{"formula": "NaNiF3", "sg": "Cmcm", "xc": "r2SCAN+U", "average QTAIM atomic volume of Na [Å3]": 7.7, "average QTAIM atomic volume of Ni [Å3]": 8.7, "average QTAIM atomic volume of F [Å3]": 12.9}
{"formula": "Sc2AsSe", "sg": "P63/mmc", "xc": "DFT-r2SCAN", "worst-axis ρ0λ [×10⁻¹⁶ Ω m²]": 47.9}
{"formula": "1T-TiTe2", "sg": "P-3m1", "xc": "r2SCAN+rVV10", "heat of formation [eV per atom]": -0.83, "experimental value": "formation enthalpy -50.9 kcal/mol"}
{"formula": "YBe3As3", "sg": "R-3", "xc": "DFT-r2SCAN", "average QTAIM atomic volume of Y [Å3]": 15.1, "average QTAIM atomic volume of Be [Å3]": 2.7, "average QTAIM atomic volume of As [Å3]": 34.1}
{"formula": "Y4PdIn3", "sg": "P4/mmm", "xc": "DFT-r2SCAN", "real part of the dielectric constant at a wavelength of 633 nm": 1.5, "dielectric loss factor ε″ at 633 nm wavelength": 18}
{"formula": "RbLi2TeCl", "sg": "I4mm", "xc": "r2SCAN+rVV10", "electron band mass [m₀]": 0.46}
{"formula": "Ba3Ga2SnO8", "sg": "P-3m1", "xc": "DFT-r2SCAN", "first-neighbor distance r(Ga–O) [Å]": 1.76, "first-neighbor distance r(Sn–O) [Å]": 2.07, "first-neighbor distance r(Ba–O) [Å]": 2.41}
{"formula": "MoPd4Pt", "sg": "P2/m", "xc": "DFT-r2SCAN", "heat of formation [eV per atom]": -0.10}
{"formula": "Ba2PtIn6", "sg": "P-3m1", "xc": "DFT-r2SCAN", "average QTAIM atomic volume of Ba [Å3]": 28.2, "average QTAIM atomic volume of Pt [Å3]": 28.1, "average QTAIM atomic volume of In [Å3]": 28.6}
{"formula": "MgZn3Ga", "sg": "P21/m", "xc": "DFT-r2SCAN", "bandwidth of hyperbolic dispersion [eV]": 0.00, "average interband dielectric loss factor ε″ over the 800–2500 nm band": 70}
{"formula": "CoMn(PO4)2", "sg": "P21/m", "xc": "r2SCAN+U", "elastic constant C44 [GPa]": 40.3, "elastic constant C55 [GPa]": 53.6, "elastic constant C66 [GPa]": 29.8, "elastic constant C15 [GPa]": 3.3, "elastic constant C25 [GPa]": -4.3, "elastic constant C35 [GPa]": 2.2}
{"formula": "HgF", "sg": "I4/mmm", "xc": "r2SCAN+rVV10", "in-plane (ab) electron effective mass [m₀]": 0.95, "electron effective mass along c [m₀]": 0.18}